First-principles data

According to HSE, tetragonal Cs₃SI [#129] has a computed band gap of 2.64 eV. According to r2SCAN+rVV10, nickeline (NiAs) [P63/mmc] (no spin) has a density of 7.95 g/cm³, a cohesive energy of 4.30 eV/atom and a states at Fermi level of 0.456 per eV per atom. Experiment gives NiAs (hexagonal, P63/mmc) a density of 7.57 g/cm³. At the r²SCAN level, hexagonal GaO [#194] (no spin) shows an energy of formation of -1.61 eV/atom. At the r²SCAN level, monoclinic RuIrO₃ [#14] shows a largest atomic moment of 0.74 μB, a magnetisation of 0.00 T, a size of the spin polarisation at Fermi level of 0.00 % and a lead of parallel spins over the best other order of -29 meV per magnetic atom. At the r²SCAN level, triclinic GaNbWO₆ [#2] shows a density of 7.56 g/cm³, an energy above competing phases of 38 meV/atom and a cohesive energy of 6.18 eV/atom. According to r²SCAN, trigonal NiPd₂(0001) [#164] has a work function of 4.62 eV. At the r²SCAN level, monoclinic Ba₃RhAs₃ [#12] shows a volume of 30.3 Å³/atom. According to r²SCAN, LaSi2N3 [Pnma] (no spin) has a volume of 13.9 Å³/atom. According to GGA-PBEsol, cubic Pt₂CuBe [#225] has a volume of 12.3 Å³/atom. According to r2SCAN+rVV10, cubic Cu₃Ge₂Sb₅ [#217] has a volume of 20.9 Å³/atom. According to r2SCAN+rVV10, orthorhombic Ag₅AlS₄ [#19] has an energy of formation of -0.39 eV/atom. According to r²SCAN, monoclinic Ga₂TiO₂ [#10] (remark: the magnetic order is undecided) has a largest atomic moment of 0.32 μB, a magnetisation of 0.01 T, a size of the spin polarisation at Fermi level of 15 % and a lead of parallel spins over the best other order of -3 meV per magnetic atom. According to r²SCAN, cubic Mn₃Ga [#221] has a shear modulus of 49 GPa and a Young's modulus of 121 GPa. At the r²SCAN level, orthorhombic BaPd₅Bi₃(041) [#63] shows a surface energy of 0.73 J/m2. At the r2SCAN+rVV10 level, orthorhombic CoTiW₂S₆ [#59] shows a volume of 16.3 Å³/atom. According to HSE, Cs4Ag2TaVS8 [F222] has an energy of formation of -1.15 eV/atom. At the r²SCAN level, tetragonal Ga₂O₃ [#87] shows a net moment of 0.00 μB/atom. At the r2SCAN+rVV10 level, monoclinic Sc₄Se₅ [#12] shows an energy of formation of -1.96 eV/atom. At the r2SCAN, from the elastic constants level, cubic NbV₄Ga₃ [#229] shows a longitudinal sound speed of a polycrystal of 5.30 km/s, a shear sound speed of a polycrystal of 2.64 km/s and a Debye temperature from the elastic constants of 321 K. According to r²SCAN, Cu2HfO3 [P63cm] has a volume of 13.4 Å³/atom. At the r²SCAN level, hexagonal AuGeN [#186] shows a density of 10.80 g/cm³, an energy above competing phases of 92 meV/atom and a cohesive energy of 4.03 eV/atom. According to r²SCAN, AuSn5Ge [P63/mmc] has an energy of formation of 0.26 eV/atom. According to r2SCAN+U, triclinic SrNi₂O₄ [#2] has a bulk modulus of 129 GPa. According to r²SCAN, MgIn2Ga [P1] has an energy of formation of -0.09 eV/atom. At the r²SCAN level, tetragonal SrOs₂As₂ [#139] shows a volume of 20.2 Å³/atom. At the r2SCAN+rVV10 level, rhombohedral B₄CN₄ [#167] shows an energy of formation of -1.19 eV/atom. According to r²SCAN, CaMnTiN3 [C2/m] has an energy of formation of -1.28 eV/atom. At the r²SCAN level, rhombohedral Sc₄BN₅ [#166] shows a volume of 11.4 Å³/atom. At the r²SCAN level, Mg4Hf4V3N11 [C2/m] shows a bulk modulus of 219 GPa. At the r²SCAN level, cubic Ca₂MnAl₃ [#212] shows a shear modulus of 43 GPa and a Young's modulus of 103 GPa. At the r²SCAN level, orthorhombic ScSi [#51] shows a density of 3.20 g/cm³, an energy above competing phases of 130 meV/atom, a cohesive energy of 5.08 eV/atom and a states at Fermi level of 0.55 per eV per atom. In the lab, ScSi (Cmcm) shows a density of 3.363 g/cm³ (X-ray). According to r²SCAN, tetragonal Be₆P₃N [#119] has a net moment of 0.00 μB/atom.